First-principles data

Al7RhO12 (P-1) / HSE / formation energy: -2.85 eV per atom